Relaxed structures from a DFT study of interstitial Be at the Ga core of the 30° Shockley partial in GaSb (F-43m)

They can include metastable forms and reference structures, such as a clean host or a free molecule. Learned potentials proposed many of the starting structures, and made any amorphous part.

The defect in the dipole's cell (BeGa288Sb288, charge +1, net moment 1 μB), relaxed in r2SCAN:
577
Lattice="23.1983 -21.2788 1.0439 21.9976 21.2788 -0.9209 0 0 17.3492" pbc="T T T"
Sb 13.514 10.18 -0.383
Ga 31.073 11.062 -0.318
Sb 18.603 6.638 -0.195
Sb 26.126 6.625 -0.159
Ga 21.112 7.514 -0.16
Ga 28.619 7.509 -0.216
Sb 21.084 10.168 -0.177
Sb 28.589 10.159 -0.225
Ga 23.589 11.049 -0.17
Ga 16.04 11.055 -0.25
Sb 16.067 13.721 -0.225
Ga 26.091 14.591 -0.166
Sb 23.705 3.086 -0.071
Ga 18.67 3.985 -0.122
Ga 26.195 3.973 -0.095
Sb 23.591 13.705 -0.136
Ga 18.592 14.596 -0.147
Sb 26.119 17.246 -0.089
Sb 18.658 17.254 -0.061
Ga 21.181 18.155 -0.032
Ga 23.833 0.434 0.057
Ga 16.46 0.451 0.062
Sb 14.018 -0.481 0.152
Ga 14.036 -3.143 0.306
Ga 29.05 -3.105 0.284
Sb 31.688 -7.507 0.445
Ga 11.608 -6.826 0.5
Sb 11.626 -4.213 0.508
Sb 34.228 -3.891 0.467
Sb 9.078 -7.584 0.637
Ga 34.207 -6.577 0.551
Ga 6.606 -3.127 0.769
Ga 36.772 -3.036 0.927
Sb 6.65 -0.45 0.927
Ga 4.216 0.484 1.036
Sb 44.596 -0.457 1.173
Ga 42.123 0.452 1.24
Sb 4.567 3.124 1.302
Sb 36.919 -0.385 1.392
Ga 7.122 3.989 1.374
Sb 7.179 6.65 1.48
Ga 37.312 4.072 1.625
Sb 37.352 6.707 1.658
Ga 9.715 7.498 1.696
Sb 12.36 3.045 1.834
Sb 34.829 3.228 1.827
Ga 32.345 7.583 1.809
Sb 32.336 10.218 1.83
Ga 12.255 11.091 1.76
Sb 14.81 6.635 1.867
Sb 29.876 6.644 1.947
Sb 17.311 10.175 1.932
Sb 10.365 -0.673 2.003
Ga 14.866 3.976 1.953
Ga 29.929 3.991 2.025
Sb 22.37 6.628 2.019
Ga 17.328 7.516 1.958
Ga 24.869 7.509 2.009
Sb 24.838 10.162 1.995
Ga 27.335 11.042 1.952
Ga 19.826 11.052 1.99
Sb 19.842 13.71 2.023
Sb 27.328 13.693 1.984
Ga 22.352 14.596 2.045
Sb 19.939 3.094 2.072
Sb 27.45 3.092 2.082
Ga 22.439 3.975 2.084
Sb 22.404 17.252 2.128
Ga 24.91 18.152 2.109
Sb 25.107 -0.455 2.233
Sb 32.504 -0.439 2.178
Ga 20.096 0.445 2.246
Ga 27.587 0.44 2.208
Ga 22.773 -17.261 2.345
Sb 17.61 -0.447 2.291
Ga 12.735 0.438 2.264
Sb 20.271 -18.163 2.379
Sb 22.834 -14.606 2.428
Ga 25.345 -13.722 2.442
Ga 22.827 -6.64 2.445
Sb 22.764 -3.987 2.377
Ga 17.753 -3.1 2.398
Ga 25.264 -3.107 2.386
Ga 17.849 -13.699 2.493
Sb 17.852 -11.052 2.52
Sb 25.367 -11.065 2.475
Ga 20.351 -10.172 2.474
Ga 27.882 -10.188 2.524
Sb 20.326 -7.52 2.459
Sb 27.873 -7.529 2.5
Ga 15.313 -6.657 2.536
Sb 15.272 -4.004 2.484
Sb 30.345 -3.983 2.492
Ga 30.387 -6.643 2.585
Ga 10.335 -3.262 2.614
Ga 32.853 -3.058 2.554
Sb 32.94 -11.1 2.691
Ga 12.846 -10.212 2.661
Sb 12.833 -7.572 2.693
Ga 34.797 0.716 2.663
Sb 35.477 -7.508 2.75
Ga 7.821 -6.708 2.821
Sb 7.838 -4.067 2.884
Ga 38.009 -6.657 2.978
Ga 8.106 0.452 2.993
Sb 38.07 -3.994 3.06
Ga 40.617 -3.126 3.161
Sb 3.062 -0.459 3.21
Ga 0.597 0.46 3.268
Sb 40.891 -0.47 3.388
Ga 38.426 0.403 3.471
Sb 8.43 3.068 3.53
Sb 38.544 3.092 3.722
Ga 36.106 7.574 3.843
Ga 10.997 3.883 3.926
Sb 10.993 6.573 3.897
Ga 33.617 4.183 3.981
Sb 33.585 6.789 3.978
Ga 13.513 7.497 4.009
Sb 13.516 10.175 3.955
Ga 31.081 11.077 4.016
Sb 18.597 6.633 4.146
Ga 28.621 7.529 4.117
Sb 28.591 10.178 4.112
Ga 16.04 11.053 4.088
Sb 16.065 13.718 4.112
Sb 16.151 3.092 4.167
Sb 31.203 3.098 4.169
Ga 18.665 3.977 4.222
Ga 26.19 3.98 4.239
Sb 26.131 6.632 4.177
Ga 21.108 7.511 4.181
Sb 21.084 10.168 4.163
Ga 23.591 11.052 4.17
Sb 23.601 13.71 4.203
Ga 18.588 14.591 4.195
Ga 26.105 14.597 4.173
Sb 26.154 17.256 4.249
Sb 23.703 3.091 4.266
Sb 18.648 17.248 4.283
Ga 21.166 18.151 4.311
Sb 28.802 -0.453 4.414
Sb 21.381 -0.449 4.407
Ga 16.296 0.448 4.432
Ga 23.859 0.441 4.389
Ga 31.27 0.418 4.351
Sb 24.006 -18.157 4.505
Ga 26.526 -17.258 4.524
Ga 21.506 -3.1 4.536
Sb 13.793 -0.473 4.546
Ga 19.026 -17.262 4.562
Sb 19.086 -14.606 4.64
Sb 26.597 -14.602 4.614
Ga 21.586 -13.718 4.605
Sb 21.599 -11.062 4.639
Ga 24.105 -10.18 4.64
Sb 24.086 -7.525 4.623
Ga 19.075 -6.64 4.629
Sb 19.016 -3.989 4.566
Sb 26.538 -3.995 4.577
Ga 14.009 -3.122 4.647
Ga 29.041 -3.099 4.621
Ga 29.12 -13.724 4.682
Sb 29.155 -11.06 4.707
Ga 16.605 -10.174 4.7
Sb 16.582 -7.527 4.691
Ga 26.596 -6.65 4.653
Sb 14.117 -11.075 4.794
Ga 31.681 -10.181 4.831
Sb 31.695 -7.503 4.777
Ga 11.545 -6.644 4.847
Sb 34.246 -3.883 4.78
Ga 34.216 -6.571 4.877
Sb 11.522 -3.976 4.861
Sb 9.067 -7.559 4.976
Ga 6.667 -3.145 5.105
Ga 36.819 -3.085 5.23
Sb 6.911 -0.477 5.212
Ga 34.897 0.711 5.182
Ga 4.41 0.454 5.339
Sb 44.542 -0.46 5.532
Sb 37.189 -0.461 5.647
Ga 42.082 0.457 5.594
Sb 4.593 3.111 5.632
Ga 7.136 3.981 5.695
Sb 7.189 6.645 5.806
Ga 37.349 4.078 5.9
Sb 37.367 6.711 5.983
Ga 9.722 7.497 6.026
Sb 34.879 3.216 6.062
Ga 12.254 11.092 6.095
Sb 12.32 3.026 6.191
Sb 14.797 6.62 6.211
Ga 32.33 7.614 6.159
Sb 32.331 10.24 6.178
Ga 14.846 3.953 6.299
Ga 29.922 3.997 6.306
Sb 29.871 6.651 6.278
Ga 17.318 7.509 6.298
Ga 24.873 7.507 6.347
Sb 17.305 10.171 6.271
Sb 24.838 10.159 6.335
Ga 19.823 11.048 6.329
Ga 27.336 11.037 6.295
Sb 27.323 13.686 6.332
Sb 32.755 -0.372 6.444
Sb 19.946 3.095 6.411
Sb 27.445 3.095 6.413
Ga 22.445 3.976 6.425
Sb 22.374 6.628 6.357
Sb 19.841 13.708 6.362
Ga 22.352 14.597 6.38
Ga 24.915 18.16 6.437
Sb 22.407 17.255 6.462
Sb 17.643 -0.451 6.568
Sb 25.085 -0.456 6.588
Ga 20.122 0.446 6.553
Ga 27.556 0.443 6.559
Sb 20.26 -18.158 6.711
Ga 22.765 -17.257 6.684
Sb 22.764 -3.986 6.72
Ga 17.756 -3.103 6.724
Ga 25.264 -3.107 6.725
Sb 22.832 -14.603 6.766
Ga 17.86 -13.694 6.821
Ga 25.342 -13.712 6.781
Sb 25.37 -11.055 6.812
Ga 20.354 -10.169 6.814
Sb 20.326 -7.518 6.802
Sb 27.885 -7.515 6.835
Ga 22.827 -6.639 6.786
Sb 15.276 -4.006 6.804
Sb 30.372 -3.958 6.817
Ga 12.568 0.422 6.766
Sb 17.856 -11.047 6.859
Ga 27.887 -10.177 6.863
Ga 15.32 -6.658 6.862
Ga 30.404 -6.625 6.915
Ga 32.884 -3.013 6.857
Sb 32.941 -11.101 7.026
Ga 12.847 -10.212 6.96
Sb 12.838 -7.574 6.958
Sb 35.473 -7.507 7.084
Ga 10.305 -3.258 7.141
Ga 7.818 -6.725 7.177
Ga 38.008 -6.671 7.32
Sb 7.816 -4.085 7.263
Sb 38.065 -4.011 7.403
Ga 40.606 -3.127 7.505
Sb 3.095 -0.449 7.484
Ga 7.936 0.48 7.499
Ga 0.617 0.459 7.569
Sb 10.288 -0.666 7.752
Sb 40.853 -0.466 7.752
Ga 38.408 0.483 7.814
Sb 8.393 3.091 7.887
Sb 38.537 3.139 8.046
Ga 33.6 4.104 8.218
Sb 10.983 6.582 8.239
Ga 36.111 7.585 8.167
Ga 10.976 3.895 8.276
Sb 33.609 6.734 8.281
Ga 13.507 7.502 8.348
Sb 13.514 10.181 8.293
Ga 16.039 11.055 8.43
Ga 31.076 11.059 8.373
Sb 16.168 3.089 8.502
Sb 31.17 3.136 8.483
Sb 18.602 6.64 8.482
Sb 26.128 6.626 8.52
Ga 21.112 7.515 8.518
Ga 28.621 7.509 8.461
Sb 21.083 10.169 8.501
Sb 28.59 10.159 8.454
Ga 23.589 11.05 8.507
Sb 16.065 13.721 8.458
Sb 23.59 13.706 8.543
Ga 18.589 14.596 8.533
Ga 26.09 14.591 8.513
Ga 31.362 0.49 8.552
Sb 23.709 3.087 8.608
Ga 18.669 3.987 8.556
Ga 26.201 3.974 8.582
Sb 26.118 17.246 8.59
Sb 18.652 17.256 8.623
Ga 21.175 18.157 8.649
Sb 28.887 -0.446 8.7
Ga 23.839 0.435 8.747
Ga 16.459 0.451 8.74
Sb 24.007 -18.158 8.837
Sb 14.016 -0.481 8.828
Sb 21.347 -0.446 8.76
Ga 19.037 -17.256 8.901
Ga 26.53 -17.262 8.851
Sb 26.598 -14.605 8.943
Ga 21.588 -13.715 8.944
Sb 19.004 -3.983 8.906
Sb 26.552 -3.984 8.911
Ga 21.498 -3.098 8.876
Ga 29.062 -3.096 8.946
Sb 19.087 -14.601 8.976
Ga 29.125 -13.735 9.013
Sb 21.605 -11.059 8.976
Sb 29.155 -11.068 9.042
Ga 16.596 -10.174 9.036
Ga 24.111 -10.176 8.978
Sb 16.568 -7.524 9.031
Sb 24.096 -7.52 8.959
Ga 19.063 -6.636 8.969
Ga 26.606 -6.641 8.987
Ga 14.036 -3.143 8.982
Sb 14.097 -11.049 9.129
Sb 31.69 -7.506 9.113
Sb 34.223 -3.892 9.105
Ga 31.679 -10.186 9.166
Ga 11.608 -6.825 9.177
Ga 34.209 -6.58 9.214
Sb 11.626 -4.212 9.185
Sb 9.079 -7.586 9.322
Ga 6.606 -3.128 9.448
Ga 36.78 -3.114 9.559
Sb 6.647 -0.451 9.608
Ga 4.211 0.483 9.72
Sb 37.115 -0.464 9.924
Sb 44.574 -0.454 9.867
Ga 42.093 0.451 9.939
Sb 4.565 3.123 9.98
Ga 7.121 3.989 10.051
Ga 37.347 4.072 10.247
Sb 7.178 6.651 10.156
Sb 37.362 6.709 10.314
Ga 34.86 0.722 10.433
Sb 34.825 3.329 10.403
Ga 9.715 7.499 10.371
Ga 12.252 11.094 10.435
Sb 12.359 3.046 10.509
Sb 14.809 6.637 10.542
Ga 32.366 7.547 10.495
Sb 32.346 10.191 10.515
Ga 14.865 3.977 10.628
Sb 29.886 6.638 10.623
Ga 17.326 7.518 10.635
Sb 17.308 10.178 10.611
Ga 27.337 11.04 10.63
Sb 10.365 -0.673 10.679
Sb 19.941 3.094 10.748
Ga 29.948 3.986 10.685
Sb 22.371 6.627 10.695
Ga 24.871 7.508 10.686
Sb 24.839 10.161 10.672
Ga 19.824 11.054 10.667
Sb 19.838 13.712 10.703
Sb 27.329 13.69 10.661
Ga 22.349 14.598 10.722
Sb 32.525 -0.446 10.799
Sb 27.468 3.088 10.756
Ga 22.441 3.974 10.761
Sb 22.399 17.255 10.808
Ga 24.906 18.153 10.786
Sb 25.15 -0.451 10.909
Ga 12.733 0.439 10.94
Ga 20.095 0.445 10.924
Ga 27.648 0.438 10.88
Ga 22.766 -17.262 11.023
Sb 17.609 -0.448 10.968
Sb 20.257 -18.163 11.052
Sb 22.831 -14.607 11.103
Ga 25.344 -13.722 11.117
Sb 25.368 -11.063 11.15
Ga 20.355 -10.17 11.147
Sb 20.33 -7.518 11.133
Ga 22.832 -6.636 11.119
Sb 22.773 -3.983 11.052
Ga 17.753 -3.101 11.074
Ga 25.276 -3.103 11.06
Ga 17.858 -13.696 11.159
Sb 17.855 -11.049 11.192
Ga 27.884 -10.184 11.198
Sb 27.878 -7.523 11.173
Ga 15.313 -6.659 11.212
Sb 15.272 -4.006 11.159
Sb 30.354 -3.974 11.161
Ga 32.876 -3.076 11.213
Ga 12.849 -10.218 11.335
Ga 30.395 -6.639 11.255
Ga 10.335 -3.262 11.29
Sb 32.938 -11.099 11.366
Sb 12.834 -7.577 11.369
Sb 35.47 -7.502 11.425
Ga 7.823 -6.711 11.502
Sb 7.839 -4.069 11.561
Ga 38.001 -6.655 11.661
Sb 38.048 -3.986 11.748
Ga 8.109 0.454 11.667
Ga 40.598 -3.121 11.841
Sb 3.047 -0.457 11.893
Ga 0.576 0.459 11.958
Sb 40.808 -0.458 12.089
Ga 38.32 0.438 12.192
Sb 8.431 3.069 12.205
Sb 38.507 3.114 12.401
Ga 36.118 7.556 12.513
Ga 10.998 3.884 12.601
Sb 10.993 6.575 12.572
Sb 13.514 10.18 12.631
Ga 33.644 4.083 12.697
Sb 33.616 6.714 12.664
Ga 13.513 7.5 12.684
Ga 31.089 11.06 12.697
Sb 16.15 3.091 12.84
Sb 18.596 6.632 12.82
Ga 28.628 7.52 12.795
Sb 21.084 10.167 12.837
Sb 28.596 10.17 12.787
Ga 16.036 11.061 12.767
Ga 23.591 11.051 12.844
Sb 16.056 13.729 12.797
Ga 26.105 14.597 12.847
Ga 34.976 0.75 12.867
Sb 23.712 3.088 12.938
Sb 31.206 3.092 12.855
Ga 18.664 3.976 12.895
Ga 26.201 3.975 12.914
Sb 26.136 6.628 12.851
Ga 21.107 7.511 12.855
Sb 23.601 13.709 12.877
Ga 18.581 14.598 12.872
Sb 26.155 17.256 12.922
Sb 18.634 17.258 12.964
Ga 21.155 18.155 12.988
Sb 28.885 -0.45 13.093
Sb 21.392 -0.449 13.078
Ga 16.293 0.447 13.107
Ga 23.876 0.438 13.058
Ga 31.381 0.434 13.065
Sb 23.998 -18.158 13.183
Ga 19.016 -17.267 13.238
Ga 26.521 -17.258 13.2
Sb 19.017 -3.991 13.24
Ga 21.508 -3.101 13.21
Sb 13.791 -0.475 13.221
Sb 19.076 -14.609 13.314
Sb 26.594 -14.602 13.289
Ga 21.581 -13.721 13.281
Sb 21.597 -11.063 13.314
Ga 24.106 -10.18 13.315
Sb 24.09 -7.523 13.297
Ga 19.075 -6.643 13.303
Ga 26.602 -6.646 13.328
Sb 26.549 -3.989 13.251
Ga 14.009 -3.124 13.322
Ga 29.059 -3.1 13.3
Ga 29.118 -13.725 13.357
Sb 29.153 -11.06 13.382
Ga 16.604 -10.182 13.374
Sb 16.581 -7.533 13.366
Sb 14.118 -11.09 13.467
Ga 31.678 -10.183 13.507
Sb 31.688 -7.504 13.454
Ga 11.546 -6.649 13.523
Sb 11.522 -3.98 13.536
Sb 34.214 -3.884 13.475
Ga 34.207 -6.577 13.557
Sb 9.071 -7.572 13.653
Ga 6.667 -3.141 13.778
Ga 36.773 -3.091 13.923
Sb 6.914 -0.475 13.884
Ga 4.415 0.455 14.009
Sb 44.496 -0.455 14.217
Ga 42.018 0.457 14.296
Sb 4.594 3.112 14.305
Sb 37.055 -0.446 14.428
Ga 7.137 3.982 14.368
Sb 7.19 6.646 14.48
Ga 37.336 4.064 14.61
Sb 37.353 6.699 14.669
Ga 9.722 7.499 14.701
Sb 34.889 3.12 14.846
Ga 32.353 7.566 14.844
Ga 12.253 11.096 14.771
Sb 12.321 3.026 14.865
Sb 14.797 6.62 14.884
Sb 17.305 10.17 14.943
Sb 32.34 10.204 14.852
Ga 14.846 3.953 14.972
Ga 29.929 3.987 15.009
Sb 22.374 6.626 15.029
Sb 29.878 6.64 14.957
Ga 17.317 7.508 14.971
Ga 24.873 7.506 15.019
Sb 24.838 10.158 15.007
Ga 19.823 11.048 15.001
Ga 27.336 11.035 14.967
Sb 19.842 13.707 15.033
Sb 27.324 13.684 15.003
Be 34.901 0.678 15.07
Sb 19.947 3.093 15.082
Sb 27.451 3.087 15.09
Ga 22.446 3.974 15.095
Ga 22.352 14.597 15.051
Sb 22.408 17.254 15.13
Ga 24.915 18.16 15.107
Sb 17.643 -0.453 15.238
Ga 20.123 0.444 15.219
Ga 27.584 0.434 15.228
Sb 25.103 -0.458 15.254
Sb 32.757 -0.373 15.263
Sb 20.241 -18.16 15.393
Ga 22.754 -17.259 15.36
Sb 22.825 -14.604 15.442
Sb 22.765 -3.988 15.393
Ga 17.755 -3.106 15.397
Ga 25.266 -3.109 15.398
Ga 12.569 0.422 15.439
Ga 17.852 -13.707 15.502
Ga 25.337 -13.714 15.455
Sb 17.851 -11.057 15.536
Sb 25.368 -11.057 15.487
Ga 20.35 -10.175 15.489
Ga 27.885 -10.178 15.539
Sb 20.324 -7.522 15.476
Sb 27.884 -7.516 15.513
Ga 15.319 -6.663 15.536
Ga 22.826 -6.642 15.46
Sb 15.275 -4.011 15.477
Sb 30.371 -3.958 15.504
Ga 12.848 -10.224 15.634
Sb 12.837 -7.584 15.632
Ga 30.403 -6.625 15.597
Ga 32.885 -3.026 15.586
Sb 32.94 -11.099 15.702
Sb 35.467 -7.501 15.766
Ga 7.817 -6.723 15.845
Ga 10.306 -3.258 15.814
Sb 7.816 -4.084 15.934
Ga 37.996 -6.647 16.004
Sb 38.038 -3.977 16.106
Sb 3.098 -0.448 16.148
Ga 40.586 -3.118 16.186
Ga 0.621 0.46 16.228
Ga 7.94 0.482 16.17
Sb 10.29 -0.666 16.425
Sb 40.77 -0.455 16.46
Ga 38.304 0.521 16.645
Sb 8.394 3.093 16.56
Sb 38.526 3.169 16.769
Ga 10.977 3.896 16.95
Sb 10.983 6.582 16.913
Ga 36.104 7.575 16.859
Ga 33.597 4.052 17.014
Sb 33.612 6.696 16.987
Ga 13.508 7.502 17.022
Sb 16.168 3.088 17.175
Sb 31.153 3.11 17.188
Ga 31.311 0.459 17.322
Sb 28.846 -0.458 17.406
Sb 21.343 -0.449 17.426
Sb 24.007 -18.158 17.507
Ga 26.53 -17.261 17.522
Ga 21.495 -3.1 17.548
Ga 19.036 -17.253 17.591
Sb 26.598 -14.605 17.616
Ga 21.584 -13.716 17.621
Sb 24.091 -7.525 17.635
Ga 19.061 -6.639 17.642
Sb 19.002 -3.986 17.579
Sb 26.543 -3.992 17.588
Sb 19.082 -14.6 17.659
Ga 29.125 -13.736 17.687
Sb 21.601 -11.061 17.652
Sb 29.155 -11.068 17.717
Ga 16.592 -10.18 17.713
Ga 24.107 -10.179 17.654
Sb 16.566 -7.529 17.706
Ga 26.6 -6.647 17.665
Sb 14.093 -11.057 17.807
Ga 31.678 -10.185 17.843
